LDA run on polar orthorhombic (Pca21) HfO2 with Sr on 6.25% of the cation sites and compensating vacancies on 3.12% of the O sites, (111)-oriented film, ε = 0% (biaxial), one Hf30Sr2O62 special quasirandom structure, monodomain, x1 along the long cell axis, x3 along P referenced to fluorite (remark: not checked against measurements) finished: piezoelectric constant d33,f of a clamped film (along its normal) = -2.52 pm/V
CCSD(T)//PBE0-D3(BJ) run on the gas-phase reaction AuMe3(PMe3) + HF → AuMe2F(PMe3) + CH4 (remark: not checked against measurements; the barrier from the reactants' complex may be much higher) finished: activation enthalpy at 298 K (one step, from separated reactants) = 72.4 kJ/mol
optB88-vdW//rev-vdW-DF2 run on reaction Ti(N(CH3)2)(NH3)(Cp)* → Ti(N(CH3)2)(NH2)(Cp)* + H* on N/Ti-terminated TiN(100) (remark: this method puts whole depositions too far uphill) finished: reaction energy (each species adsorbed separately) = -0.89 eV
HSE run on Cl on O's site in amorphous In-Ga-Zn oxide (In:Ga:Zn = 1:1:2), mean over sites, Fermi level at the conduction band minimum, against ½Cl2 and ½O2 (remark: a learned potential made the glass; not checked against measurements; some of its traps are shallow in r2SCAN, and may ionise in a larger cell) finished: formation energy (charge -1) = 3.22 eV
r²SCAN run on MgO (Fm-3m), in shear on (001) along [100], other stresses relaxed (remark: this method missed its lab check) finished: ideal shear strength (first peak of the true stress) = 29.7 GPa, ratio of the ideal strength to the shear modulus = 0.186
GGA-PBEsol run on OsSc3C4 (Immm), relaxed using the r2SCAN functional, a the shortest axis and c the longest finished: product ρλ of resistivity and mean free path (constant mean free path, along a) = 26.4 ×10⁻¹⁶ Ω m², product ρλ of resistivity and mean free path (constant mean free path, along b) = 8.71 ×10⁻¹⁶ Ω m², product ρλ of resistivity and mean free path (constant mean free path, along c) = 44.2 ×10⁻¹⁶ Ω m², product ρλ of resistivity and mean free path (constant mean free path, from the conductivity's mean over directions) = 17.1 ×10⁻¹⁶ Ω m²
PBE0-D3(BJ)//ωB97X-D3(BJ) run on dissociative ionization of gaseous SiH2(PH3) into SiH(PH3) + H⁺ + 2 e⁻ by electron impact (remark: not checked against measurements) finished: thermochemical threshold energy at 0 K = 16.69 eV
HSE06 + Boltzmann transport with a constant mean free path run on Ir5TiMg2B2 (P4/mbm), at the r2SCAN equilibrium geometry (remark: not checked against measurements) finished: transverse orbital magnetoresistance Δρ/ρ (averaged over three axes, with field times mean free path at 100 T nm) = 2.5 %, transverse orbital magnetoresistance Δρ/ρ (averaged over three axes, with field times mean free path at 1000 T nm) = 60 %, longitudinal orbital magnetoresistance Δρ/ρ (averaged over three axes, with field times mean free path at 100 T nm) = 0.95 %, longitudinal orbital magnetoresistance Δρ/ρ (averaged over three axes, with field times mean free path at 1000 T nm) = 20 %
HSE06-D3//r2SCAN+rVV10 run on As(NMe2)3 adsorbed on α-cristobalite SiO2(101) with 4.9 single silanols per nm², coverage 0.61 per nm², intact (remark: the same calculation in r2SCAN+rVV10 missed its lab check) finished: adsorption energy (negative if bound) = -1.05 eV
ωB97X-D3(BJ) run on gaseous ZrO2⁺, doublet, cation of: zirconium dioxide finished: zero-point energy = 0.116 eV
PBEsol on HSE06 geometries run on wurtzite AlN (P63mc), C on N's site next to a vacancy of N, charge +1, spin 1/2, about Cs symmetry, nucleus: Al with 3 N at 1.83 to 1.85 Å, with the most spin, mean of 2 alike finished: quadrupole coupling eQVzz/h of ²⁷Al = 21.9 MHz, net spin on the atom (in its Voronoi cell) = 0.182 electrons
harmonic transition-state theory on rev-vdW-DF2 run on the reaction CH3CH2CHC* → CH3CHCHC* + H* on Co/Si-terminated CoSi(100) (remark: this method missed its lab check on barriers) finished: log10 of the forward rate constant in s⁻¹ (200 °C) = 8.1, log10 of the forward rate constant in s⁻¹ (300 °C) = 8.9, log10 of the forward rate constant in s⁻¹ (400 °C) = 9.4, log10 of the backward rate constant in s⁻¹ (300 °C, per site at unit coverages) = 9.2
ωB97X-D3(BJ) run on gaseous CF3SF5⁺, doublet, in loosely held pieces, cation of: trifluoromethylsulfur pentafluoride finished: zero-point energy = 0.833 eV
transition-state theory on rev-vdW-DF2//r2SCAN+rVV10 run on a-Si3N4 with 4.3 NH2/nm² and 4.3 NH/nm², H2 adsorbed on a full inhibitor layer of acetic acid (bound by AcOH + NH2* → C2H3O2* + NH3; 4.3 per nm²), at a gas pressure of 10 Pa, in a 1.16 nm² simulation cell (remark: r2SCAN+rVV10 missed its lab check on layers' densities and losses; one patch of a glass that a learned potential made; the slab has a lower form) finished: log10 of the equilibrium fractional coverage by the intact molecule, ignoring reactions (250 °C) = -7.4
r²SCAN run on amorphous indium gallium zinc oxide with an atomic ratio of In:Ga:Zn = 2:2:1, O atom (bonded to 2 In and 1 Zn; 3.69 Å from the defect) at interstitial H (charge +1; as a hydroxyl; nearest metals Zn at 2.4 Å, Zn at 2.4 Å, In at 2.7 Å, In at 3.4 Å and Ga at 3.5 Å) (remark: such values missed their lab check; a learned potential made the glass) finished: quadrupole coupling C_Q of ¹⁷O = 6.24 MHz, field-gradient asymmetry η = 0.30
ωB97X-D3(BJ) run on gaseous AlCl(NiPr2)⁻, singlet, anion of: chloro(diisopropylamido)aluminium finished: Al-Cl distance = 2.318 Å, Al-N distance = 1.874 Å, Cl-Al-N angle = 103 degrees